First-principles data

DFT-HSE06 predicts that tetragonal lead zinc tin telluride (Pb2ZnSnTe4) (space group No. 99) has a density of states within about 0.2 eV of the Fermi level of 0.056 states/eV per atom.